Crystal; Case; Theory; Remark; Log10 of the rate constant of molecular desorption in s⁻¹ (250 °C)
OH-terminated amorphous SiO2 (4.1 OH nm⁻²); "MoO2Cl2 adsorbed on a full inhibitor layer of CF3COOH (bound by CF3COOH + OH* → C2O2F3* + H2O; 3.4 per nm²), 1.45 nm² periodic slab model"; transition-state theory on optB88-vdW//r2SCAN+rVV10; "not checked against measurements; one patch of a glass that a learned potential made; the slab has a lower form; with estimated vibrations"; 12.7